Simulation summary

At the RPBE level, a chlorine substitutional on tellurium (Cl(Te)) (site 2 of 6) in a sheet of BiSb₃Te₆ (1 in 12) (remark: doubtful) shows a work function of 4.07 eV.

According to MS2, Mo2S2SeTe [P3m1] has a theoretical largest energy gap near the Fermi level of 0.365 eV and a theoretical HOMO-LUMO energy gap ΔE_HL of 0.365 eV.

According to PBEsol, a thin film exposing the (112̄0) face of intermetallic LiPt (about 8 Å thick) has a theoretical band gap E_g of 0.00 eV.

According to r²SCAN, monoclinic magnesium zinc aluminum nitride Mg₃Zn₃Al₄N₈ [C2, #5] has an atomic volume of 11.2 A^3/atom.

At the PBE level, Br substituting for S in a sheet of InGaSSe (1 in 9) (remark: doubtful) shows a total spin moment per cell of 0.484 Bohr magnetons and a largest local spin magnetic moment μ_spin of 0.038 Bohr magnetons.

At the r²SCAN level, the (010) facet of orthorhombic Cd₃Se₂S [Cmc2₁, #36] (7.4 Å film) shows an E_surf of 0.34 J m-2.

At the LDA level, In substituting for Ge (site 1 of 2) in SnGe2SeTe2 [Cm] (1 in 8) (remark: doubtful: it includes the strain energy of another functional's geometry) shows a substitution energy of -0.44 eV.

At the PET-OMAD-S (machine-learned potential) level, a neutral tungsten vacancy defect (Vac(W)) in hexagonal niobium tungsten sulfide NbWS₄ [P6̄m2, #187] (24-atom cell, from the pure elements) (remark: doubtful: it includes the strain energy of another functional's geometry) shows a ΔE_f of 6.20 eV.

At the HSE06@PBE level, the (001) surface of diamond cubic Si [Fd-3m] (4.1 Å film, hydrogen-capped) shows an EA of 3.08 eV.

At the PBEsol level, the (010) surface of FeB4 [Pnnm] (10.5 Å film) shows a density of states N(E) averaged over approximately E_F ± 0.2 eV of 0.309 states/eV per atom.

According to r2SCAN+D3(BJ), a nanosheet of rhombohedral Ti₂Te₂P [R3̄m, #166] (3 layers) has a cleaving energy of 0.44 J m-2.

At the r²SCAN level, the (112̄0) facet of trigonal HgCdSTe [P3m1, #156] (4.4 Å film) shows an E_surf of 0.14 J m-2.